Calculations on the water-solvated [SnCl2(H2O)] complex (trigonal pyramidal, singlet) with B3LYP-D4/C-PCM with 12 explicit outer waters yield an average bond distance r(Sn–Cl) of 2.561 Å, an average Sn–O distance to the coordinated water molecules of 2.235 Å, a no. of H-bonds donated to outer H₂O of 2 and a number of H-bonds accepted from outer-shell waters of 3.